crystal  symmetry  case  functional  remark  result
F-covered monoclinic ZrO2(-111), 18.0 F atoms/nm²  -  reaction Zr* + F* + SiH4(g) → ZrH* + SiH3F(g) at a top Zr atom (originally bonded to 6 F; already out on the surface, 6.4 Å from its lattice site), with surface reconstruction, 1.33 nm² surface cell  ωB97M-V//r²SCAN+rVV10  not checked against measurements; includes a rearrangement of the surface; the surface has many rebuilt forms, and lower ones may exist; the surface is metastable, as it has a lower form  reaction energy of the ligand's uptake 0.93 eV
aqueous oxidation of the Si-Si bond of SiF3-SiH2CH3 (a cluster model of carbon-doped silicon) by H2O2  -  microsolvated by 3 additional H2O, c(etchant) = 1 mol/L, oxidation in multiple steps  DLPNO-CCSD(T)/CBS//B3LYP-D4 plus ωB97M-V/SMD solvation  this method missed its lab check  Gibbs energy of the reactant complex relative to the separated reactants (25 °C) 33.6 kJ/mol; Gibbs energy of the intermediate relative to the separated reactants (adduct, 25 °C) 49.7 kJ/mol; Gibbs energy of the second transition state relative to the separated reactants (Si-O forms, Si-Si breaks, O-O breaks and H transfer, 25 °C) 74.8 kJ/mol; Gibbs energy of the product complex relative to the separated reactants (25 °C) -533.3 kJ/mol
HfO2 with the monoclinic P21/c structure and dual cation substitution by La (9.38%) and V (9.38%)  -  0 GPa, Hf26La3V3O64 quasirandom supercell, single configuration  DFT (PBEsol)  -  mean static permittivity (at fixed strain) 24.1; lowest principal static permittivity (at fixed strain) 19.4; middle principal static permittivity (at fixed strain) 25.4; highest principal static permittivity (at fixed strain) 27.6
tetragonal TiAlN2 (titanium aluminum nitride)  I4_1/amd  vacancy-mediated beryllium diffusion, ordered-alloy cell, substitutional defect at N as a complex with a N monovacancy  PBEsol on r²SCAN geometries  not checked against measurements  solute-vacancy binding energy (positive if they attract) 0.49 eV
Si-N bond breaking by H2F3⁻ (aqueous, SiO_xN_y cluster model Si(OSiH3)3-NHSiH3)  -  1 M etchant, 3 more waters treated explicitly, associative channel  PBE0-D3(BJ)/SMD//B3LYP-D4  this method missed its lab check  Gibbs energy of the reactant complex relative to the separated reactants (25 °C) 27.2 kJ/mol; Gibbs energy of the first transition state relative to the separated reactants (Si-F forms and 2 H transfers, 25 °C) 60.0 kJ/mol; Gibbs energy of the first intermediate relative to the separated reactants (adduct, 25 °C) 36.9 kJ/mol; Gibbs energy of the second transition state relative to the separated reactants (H transfer, 25 °C) 47.9 kJ/mol; Gibbs energy of the second intermediate relative to the separated reactants (adduct, 25 °C) 11.7 kJ/mol; Gibbs energy of the third transition state relative to the separated reactants (Si-N breaks, 25 °C) 28.1 kJ/mol
hydroxylated anatase TiO2(001), with 4.7 terminal OH per nm²  -  etch step *Ti + *OH + HCl(g) → *Ti-Cl + H2O(g) (HCl turning OH into H2O), 1.28 nm² cell  RPBE//r²SCAN+rVV10  not checked against measurements  adsorption energy before reaction (negative if bound) -0.21 eV; reaction energy (from the separated reactants to the separated products) 1.51 eV; reaction energy (from the separated reactants to the adsorbed products, before desorption) 0.33 eV
loss of one H atom from adsorbed CNH2 to the Co/Si-terminated CoSi2(110) surface, leaving CNH* and H*  -  -  RPBE//rev-vdW-DF2  -  activation barrier from the adsorbed reactant 1.23 eV
monoclinic Ga2O3  -  vacant oxygen site adjacent to a titanium-on-gallium substitution, Ga site with 6 O neighbours at a mean 2.00 Å and O site with 3 Ga neighbours at a mean 1.87 Å, magnetic moment 1 μ_B at q = +2 and 0 μ_B at q = +1, metastable configuration at q = +2  HISS  one charge is never the lowest (negative U); the pair isn't bound at some charges; such values missed their lab check  emission width at 0 K (electron capture at charge +2) 0.55 eV
the transition state of the gas-phase protolysis WO(OH)F3 + H2O → WO(OH)2F2 + HF  -  singlet path  ωB97X-D3(BJ)  -  W-F distance (breaking bond) 2.26 Å; W-F Mayer bond order (breaking bond) 0.35; H-O distance (breaking bond) 1.22 Å; H-O Mayer bond order (breaking bond) 0.48; W-O distance (forming bond) 2.07 Å; W-O Mayer bond order (forming bond) 0.69
tetragonal intermetallic TaAl3  I4/mmm  D0_22 structure, biaxial tension in (110) with ε₁₁ = ε₂₂, σ₃₃ = 0 along the plane normal  r2SCAN meta-GGA  past the first instability in r2SCAN  lowest phonon frequency (over a small supercell's wavevectors without the translations, negative if imaginary, at 14% biaxial strain) -0.92 THz
the reaction SiHCl3* → SiCl3* + H* on Si-terminated NbSi2(10-12) precovered with 9.1 Cl per nm²  -  1.53 nm² cell  harmonic transition-state theory on optB88-vdW//rev-vdW-DF2  the same calculation in rev-vdW-DF2 missed its lab check on clean surfaces' barriers; the surface itself rearranges; the layer rearranges into a lower form than its reference; an adsorbed state may be short-lived; the layer has a lower arrangement that the search missed; counts from the reactant's rearranged layer; the top may be too high, as its layer is in a higher form than the reactant's; the search may have missed a lower arrangement of the layer; may include a further rebuilding of the surface; may be too fast, as any rise to the separated fragments isn't counted  log10 of the forward rate constant in s⁻¹ (200 °C) -7.2; log10 of the forward rate constant in s⁻¹ (300 °C) -3.8; log10 of the forward rate constant in s⁻¹ (400 °C) -1.4
SiH2Cl2 on unpassivated GaP(110)  -  adsorbed without dissociation, 0.80/nm²  rev-vdW-DF2//r²SCAN+rVV10  the same calculation in r2SCAN+rVV10 missed its lab check; at best metastable, as a reacted form is lower in r2SCAN+rVV10  adsorption energy (negative if bound) -0.48 eV